Calculated properties

DFT-PBEsol gives Mg₇BeSe₈ (space group P3m1, #156) a hole effective mass (harmonic mean over directions) of 0.527 m_e, a G_VRH of 16.76 GPa, a polycrystalline Young's modulus (Hill) of 45.27 GPa, a maximum zone-centre vibrational frequency of the computational cell of 454.3 cm-1, a mixing energy relative to MgSe and BeSe in the P63mc structure of 23.60 meV/atom and a Poisson's ratio (Hill) of 0.351.

DFT (LDA) predicts that Al₂In₂PAsSb₂ (space group Fmm2, #42) (remark: doubtful: the gap is so narrow that the bands may be inverted) has a hole effective mass (harmonic mean over directions) of 0.096 m_e.

TASK gives Hg₃Zn₄Se₇ (space group I4̄m2, #119) a hole effective mass (harmonic mean over directions) of 0.234 m_e.

DFT (LDA) gives YInCO (space group R3̄m, #166) a hole effective mass (harmonic mean over directions) of 0.260 m_e.

DFT-PBEsol gives manganese gallium oxide (MnGa₂O₄) (space group I4̄, #82) (remark: doubtful: the gap is so narrow that the bands may be inverted) a hole effective mass (harmonic mean over directions) of 4.202 m_e.

vdW-DF2 predicts that BaSrPtO₃ (space group C2/m, #12) has a hole effective mass (harmonic mean over directions) of 2.021 m_e.

DFT-PBEsol gives MgCd₂WN₄ (space group I4̄2m, #121) a hole effective mass (harmonic mean over directions) of 2.892 m_e, a G_VRH of 44.53 GPa, a polycrystalline Young's modulus (Hill) of 119.9 GPa, a C11 of 169.9 GPa and a C12 of 105.0 GPa.

DFT-PBEsol predicts that LaCuO2 (space group P63/mmc) (remark: doubtful: two programs disagree under PBEsol) has a hole effective mass (harmonic mean over directions) of 1.967 m_e.

DFT (r2SCAN) gives Ba₄Sn₃GeO₁₂ (space group P1, #1) a hole effective mass (harmonic mean over directions) of 4.378 m_e and a maximum zone-centre vibrational frequency of the computational cell of 784.2 cm-1.

DFT-PBEsol gives CdIn₂PbO₆ (space group R3, #146) (remark: doubtful: the gap is so narrow that the bands may be inverted) a hole effective mass (harmonic mean over directions) of 2.128 m_e.

DFT-PBEsol gives Ba₂PtSe (space group P4/mmm, #123) a hole effective mass (harmonic mean over directions) of 0.274 m_e, a G_VRH of 20.96 GPa, a polycrystalline Young's modulus (Hill) of 53.73 GPa, a C11 of 66.69 GPa and a C12 of 42.59 GPa.

rMGGAC gives Al₃BN₂P₂ (space group P4̄m2, #115) (remark: doubtful) a hole effective mass (harmonic mean over directions) of 0.455 m_e.

hybrid DFT (HSE06) predicts that AuLi2PSe4 (space group I-42m) has a hole effective mass (harmonic mean over directions) of 0.964 m_e.

DFT-PBEsol gives Cd₂Be₃S₃Se₂ (space group R3m, #160) a hole effective mass (harmonic mean over directions) of 0.436 m_e, a G_VRH of 31.69 GPa, a polycrystalline Young's modulus (Hill) of 82.34 GPa, a C11 of 100.7 GPa and a C12 of 42.49 GPa.

r2SCAN+D3(BJ) gives Cd2AlNO2 (space group Cmc21) (remark: doubtful) a hole effective mass (harmonic mean over directions) of 2.584 m_e.

DFT-PBEsol predicts that Ag₃In₂I₅ (space group C2/m, #12) has a hole effective mass (harmonic mean over directions) of 0.586 m_e, a G_VRH of 8.69 GPa, a polycrystalline Young's modulus (Hill) of 23.68 GPa, a Poisson's ratio (Hill) of 0.362 and a longitudinal sound speed in the polycrystalline material of 2.504 km/s.